Calculated properties

formula  case  theory  remark  IIR per cell (E ⊥ surface) [km/mol]
alpha-cristobalite SiO2 (101) surface carrying 4.9 × 10¹⁴ single silanols/cm²  band of the rock of CH3 bonded to C (mixed with the C-C stretch of CH3 bonded to C; the 2nd highest in wavenumber of 3 such; 2 modes per cell) at the reacting site after the step O-HfCl3* + iPrOH → O-HfCl2(OiPr)* + HCl (earlier: HfCl4 binds at O-H and loses Cl as HCl), computational cell 1.6 nm² in area  PBEsol  not checked against measurements; another conformer than in r2SCAN+rVV10; the product may have lower forms  0.1